| Crystal | Symmetry | Method | Remark | Result |
|---|---|---|---|---|
| Zn₅Se₂Te₃ | #12 | r2SCAN meta-GGA | - | average nearest-neighbor distance at the 6-coordinate Zn site 2.801 Å |
| W₂GeSiO₈ | #156 | PW91 | doubtful | density of states N(E) averaged over approximately E_F ± 0.4 eV 0.267 states/eV per atom |